DFT results

1. Cs₂Na₃(CN₂)₂(N₃) (Cm): DFT (PBEsol) formation energy -0.36 eV/atom
2. Li2Hg3PbBi4 (P4/mmm): r2SCAN meta-GGA formation energy -0.11 eV/atom
3. Mn₂ThSe₄ (I422): r2SCAN meta-GGA formation energy -1.27 eV/atom
4. BaCaAs₂ (P-62m): r2SCAN+rVV10 formation energy -1.26 eV/atom
5. Mg3Si2Te6 (P-31c): r2SCAN+rVV10 formation energy -0.62 eV/atom
6. 1T''-NbTe₂: r2SCAN+rVV10 formation energy -0.55 eV/atom
7. Li2MgH4 (Cmmm): r2SCAN meta-GGA formation energy -0.34 eV/atom
8. B32 NaTl: r2SCAN meta-GGA formation energy -0.17 eV/atom [measured: formation enthalpy -9 kcal/mol (298 K)]
9. CdZnTe₂ (R3m): r2SCAN+rVV10 formation energy -0.50 eV/atom
10. LiHg2In2 (I4/mmm): r2SCAN+rVV10 formation energy -0.16 eV/atom
11. YAlGe (Cmcm): r2SCAN meta-GGA formation energy -0.73 eV/atom
12. (CF₄)(ClF) (Pm): rev-vdW-DF2 formation energy -1.47 eV/atom
13. SrCaGe (Pnma): r2SCAN meta-GGA formation energy -0.73 eV/atom
14. LaMgZn₂ (Fm-3m): r2SCAN meta-GGA formation energy -0.34 eV/atom
15. ThPt2Si2 (P4/nmm): r2SCAN meta-GGA formation energy -1.19 eV/atom
16. MgNb₂O₄ (Cm): r2SCAN meta-GGA formation energy -2.70 eV/atom
17. TaO(PO4) (Cc): HSE06 hybrid DFT formation energy -2.69 eV/atom
18. MgNi₄O₅ (I4/m): r2SCAN meta-GGA formation energy -1.54 eV/atom
19. Sr₆PdCd₂ (P-62m): DFT (PBEsol) formation energy -0.27 eV/atom
20. Hf₂Nb₃ (I4/mmm): DFT (PBE) formation energy 0.08 eV/atom
21. CaGe₃Te₄ (R3m): r2SCAN+rVV10 formation energy -0.48 eV/atom
22. MgNiO₃ (R-3): r2SCAN meta-GGA formation energy -1.74 eV/atom
23. KBa₂ (P6₃/mmc): r2SCAN meta-GGA formation energy 0.19 eV/atom
24. Na₂Ti₅O₁₁ (C2/m): DFT (PBEsol) formation energy -2.93 eV/atom
25. ScKrF₃ (Pm-3m): rev-vdW-DF2 formation energy -3.10 eV/atom
26. PtThTe (I4/mmm): r2SCAN meta-GGA formation energy -1.26 eV/atom
27. LaLuSc₂O₆ (Pmc2₁): r2SCAN meta-GGA formation energy -3.81 eV/atom
28. PtHgBi2 (P4/mmm): r2SCAN+rVV10 formation energy -0.04 eV/atom
29. Ru₃OsSi₄ (R-3m): r2SCAN meta-GGA formation energy -0.57 eV/atom
30. ReGa₃ (Cmmm): r2SCAN meta-GGA formation energy -0.10 eV/atom
31. CaSiF₆ (Fm-3m): r2SCAN meta-GGA formation energy -3.77 eV/atom [measured: CaSiF6 (tetragonal): formation enthalpy -2824 kJ/mol (298.15 K)]
32. Sr₃Ag₂Te₂ (R-3m): DFT (PBE) formation energy -1.09 eV/atom